Computed values

Crystal, Symmetry, Functional, Result
orthorhombic Ru3IrO8, "Immm, no. 71", r²SCAN, max. atomic moment 0.66 Bohr magnetons; magnetisation μ0M 0.05 T; absolute value of the spin polarization at EF 6 %; ferromagnetic stabilization energy relative to the lowest competing magnetic order -11 meV per magnetic atom
orthorhombic NbPO5 (niobium oxyphosphate), "Ima2, no. 46", r²SCAN, net magnetic moment μ 0.0 μB per atom